We ran PBEsol on BaAl$_2$GaSi (I4mm, #107) (remark: doubtful: the cell and its end members may not have kept one structure) and found that its energy of mixing ΔE$_{mix}$ (reference states: BaGa$_3$Si and BaAl$_3$Si, both in space group I4mm) is -28.84 meV/atom.